With DFT-PBEsol, we obtain for the (1 0 0) facet of C1 Mo1 N2 Nb3 (space group Immm) (6.5 Å film) a DOS near EF (about ±0.2 eV) of 0.538 states/eV per atom.
With HSE12s, we obtain for a Pd-on-Ag substitution in Ag1 Ga1 Sc1 (space group P-6m2) (16.7% Pd) a DOS near EF (about ±0.4 eV) of 0.441 states/eV per atom.
With r2SCAN+SOC, we obtain for Ga2 Sc5 Sn1 (space group Fmmm) a DOS near EF (about ±0.4 eV) of 0.948 states/eV per atom.
With DFT-HSE06, we obtain for a neutral As vacancy (next to 2 Al and 2 In) in In3Ga2Al2As7 (space group I-4m2) (28-atom cell, from the pure elements) (remark: doubtful: it includes the strain energy of another functional's geometry) a ΔEf of 3.36 eV.